DFT results

Compound; Case; Theory; Remark; Upward displacement of the O atom at 86.98 fs [Å]; Upward displacement of the O atom at 107.98 fs [Å]; Upward displacement of the O atom at 127.48 fs [Å]
amorphous SiO2 with 4.1 Si-CH3 per nm²; recoil ejection of O from the surface, kick along the outward normal to the O atom, which has 2 O-Si bonds to the surface and lies 1.86 Å below the highest atom, 1.45 nm² cell at 0 K, one trajectory after a recoil of 10.5 eV; r2SCAN molecular dynamics; a learned potential made the glass; 3.52; 4.03; 4.50